Formula; Space group; Theory; Result
La6Sn2GeTe3; C2/m; r2SCAN+rVV10; D(EF) 0.15 per eV per atom
GaIn2Mg8; Immm, orthorhombic; DFT-r2SCAN; "imaginary part of the interband dielectric function at 0.5 eV 65; imaginary part of the interband dielectric function at 0.75 eV 39; imaginary part of the interband dielectric function at 1 eV 32; imaginary part of the interband dielectric function at 1.25 eV 53; imaginary part of the interband dielectric function at 1.5 eV 71; imaginary part of the interband dielectric function at 2 eV 37"
TlSeO4; R-3, rhombohedral; r2SCAN + spin-orbit coupling; r2SCAN gap with SOC 2.35 eV
CaBa4Te5; R-3m, rhombohedral; r2SCAN+rVV10; "modulus of rigidity 19.5 GPa; modulus of elasticity in tension 49.0 GPa; negative ratio of transverse to axial strain 0.26; calculated density 5.00 g/cm^3; bulk modulus −V(∂P/∂V) 33.9 GPa; universal anisotropy factor AU 1.3"